{"compound": "m-hafnium dioxide", "system": "indium–vacancy complex (In_Hf–V_O), O site type: 3 × Hf at mean 2.08 Å, spin polarization 1 μB at q = 0 and 0 μB at q = -1", "method": "r²SCAN", "remark": "one charge is never the lowest (negative U); such energies were too low in their lab check", "vertical photoluminescence energy for electron capture at charge 0 [eV]": 0.64, "vertical photoionisation energy for electron release from charge state -1 [eV]": 3.42}
{"compound": "gaseous C2HCl3", "system": "name: trichloroethylene", "method": "B2GP-PLYP-D3(BJ)//ωB97X-D3(BJ)", "vertical ionization energy [eV]": 9.52, "adiabatic ionisation potential (AIP) [eV]": 9.24, "adiabatic EA [eV]": 0.45}
{"compound": "gas-phase reaction Zr(N(CH3)2)3Cp → ZrH(N(CH3)2)2Cp + CH3NCH2", "method": "r2SCAN-D4//PBE0-D3(BJ)", "remark": "not checked against measurements", "molar reaction enthalpy at 298 K [kJ mol⁻¹]": 183.6}
{"compound": "N vacancy in a stack of monoclinic HfO2(010) between TiN(001) electrodes with 7.5 more O per nm²", "system": "electrode plane in contact with the oxide, interface 1, first shell of 5 Ti, defect coverage 9.4×10¹³ cm⁻²", "method": "LAK", "remark": "one site in one model; the defect moves or rebonds away from this site; includes a wider rearrangement of the stack; not checked against measurements", "E_f at the electrode's E_F (N2 molecule reference) [eV]": -0.10}
{"compound": "ionizing electron–RuBr2(CO)4 collision producing RuBr2(CO)3 + CO⁺ + 2e in the gas phase", "method": "r2SCAN-D4//ωB97X-D3(BJ)", "remark": "not checked against measurements", "minimum energy thermochemically required for the reaction at 0 K [eV]": 15.07}
{"compound": "a-SiO2 (4.1 OH/nm²)", "system": "reaction O-H* + RuCp2 → O-Ru(C5H5)* + CpH (RuCp2 = bis(cyclopentadienyl)ruthenium) at a full inhibitor layer of butylphosphonic acid (bound by BuPO3H2 + OH* → PC4H10O3* + H2O; 3.4 per nm²), surface cell area 1.45 nm², p = 10 Pa", "method": "transition-state theory on HSE06-D3(BJ)//r2SCAN+rVV10", "remark": "not checked against measurements; a structure isn't fully relaxed; from a constrained structure, not a true saddle; one patch of a glass that a learned potential made; the slab has a lower form; with estimated vibrations", "common logarithm of the forward reaction rate coefficient (per second, from the adsorbed state) at 250 °C": -57.0}
{"compound": "GaAl7N8", "space_group": "Cm", "system": "interstitial Cr, an ordered alloy", "method": "DD-RSH-CAM", "remark": "a lower state may be missing; this method missed its lab check on levels", "zero-phonon line energy E_ZPL for capture of an electron by the defect with charge +3 [eV]": 3.61, "lattice reorganization energy λ (e⁻ capture, initial q = +3) [eV]": 0.96, "PL peak position for radiative electron capture by the +3 charge state [eV]": 2.65, "PL FWHM (300 K, electron capture, initial charge +3) [eV]": 0.71}
{"compound": "4H-SiC", "space_group": "P63mc", "system": "F on C's site, 4H polytype, charge 0, spin 1/2, on the quasi-cubic site of C, about Cs symmetry, nucleus: Si with 4 C at 1.87 to 1.89 Å, 3.33 Å from the atom with the most spin", "method": "HSE06", "remark": "the isotropic part lacks core polarization", "smallest-magnitude principal value of the ²⁹Si hyperfine tensor [MHz]": -37.7, "middle principal silicon-29 HFC value by magnitude [MHz]": -37.8, "largest-magnitude principal value of the ²⁹Si hyperfine tensor [MHz]": -48.7}
{"compound": "boron-doped wurtzite Al0.75Sc0.25N (12.5% of cation sites)", "system": "relaxed lattice parameters and positions (zero stress), one Al30Sc12B6N48 SQS, no configurational averaging", "method": "HSE06 on r2SCAN+rVV10 geometries", "remark": "this method missed its lab check", "calculated electronic band gap (counting any defect levels) [eV]": 3.26}
{"compound": "clean Mo(110) surface versus an a-SiO2 surface with 4.1 OH groups per nm²", "system": "initial uptake of bis(ethylbenzene)molybdenum after the inhibitor (dimethylamino)trimethylsilane (100 Pa; a layer with a one-molecule gap in each cell wherever it stays), partial pressure of the precursor: 10 Pa", "method": "transition-state theory on optB88-vdW//r2SCAN+rVV10 (no better than guessing on published processes)", "remark": "r2SCAN+rVV10 missed its lab check on sticking probabilities; first steps on ideal surfaces, not a film's selectivity; one patch of a glass that a learned potential made; the slab has a lower form; this approach missed its lab check on selectivity; uptake on Mo(110) may be too high; uptake on SiO2 is rough", "base-10 logarithm of the uptake rate on Mo(110) relative to SiO2 at 150 °C": 22.2, "base-10 logarithm of the uptake rate on Mo(110) relative to SiO2 at 250 °C": 19.1}
{"compound": "Ni(CH3CH(CH3)NCHCHNC(CH3)CH3) adsorbed on Al/Ni-terminated NiAl(110)", "method": "rev-vdW-DF2", "Bader net charge Q_ads [e]": -0.71, "work function change upon adsorption at one adsorbate per 1.64 nm² [eV]": -0.93, "harmonic ν_max of the adsorbate [1/cm]": 3098}
{"compound": "double-layer α-In2Se3 with an AbBcA lower layer (4-fold side down) and a BaCcB upper layer (4-fold side up)", "system": "P = 0.5 GPa along the layer normal, ABC notation starting at the bottom, uppercase for anion sites", "method": "LDA", "remark": "not checked against measurements; a layer's own planes slip at some shifts, so it may keep its form only by symmetry", "perpendicular distance between facing atomic planes of neighbouring layers [Å]": 2.705, "electrostatic potential difference (vacuum above minus vacuum below) [mV]": 47.1, "frequency of the shearing vibration between rigid layers [1/cm]": 15.5, "interlayer breathing frequency ω_LB in the rigid-layer model [1/cm]": 26.8, "electrostatic potential offset Δφ of the upper layer relative to the lower (averaged over atomic positions) [mV]": 47.8}
{"compound": "bare Cu(111) surface", "system": "bis(cyclopentadienyl)ruthenium adsorbed on a full inhibitor layer of butanethiol (bound by BuSH → C4H9S* + ½ H2; 6.1 per nm²), less one molecule per cell,, cell footprint 1.48 nm²", "method": "r2SCAN+rVV10", "remark": "not checked against measurements", "adsorption energy of the intact molecule, negative when bound [eV]": -0.50}
{"compound": "O atom transfer from adsorbed MoO2 to the Si-terminated Mo3Si(110) surface, leaving MoO*", "method": "RPBE//rev-vdW-DF2", "energy barrier for the surface reaction from the adsorbed initial state [eV]": 1.32}
{"compound": "gas-phase reaction AlH(CH3)F → AlF + CH4", "method": "PBE0-D3(BJ)", "remark": "the same calculation in ωB97M-V missed its lab check on main-group barriers", "activation enthalpy of an individual reaction step at 298 K [kJ mol⁻¹]": 324.4, "entropy change on activation at 298 K and 1 bar, one step [J/(mol K)]": 8}
{"compound": "monoclinic C4OsSc3", "space_group": "C2/m", "system": "structure optimized with r2SCAN, axes chosen so that a > c > b", "method": "GGA-PBEsol", "average Fermi velocity [×10⁵ m/s]": 4.21}